{"compound": "rhombohedral AlGaSc2O6", "space_group": "R3, no. 146", "system": "tin replacing gallium (Sn_Ga), substitution level 1/4", "method": "GGA-PBE", "total magnetization of the cell [μ_B]": 0.999, "maximum local spin moment [μ_B]": 0.333}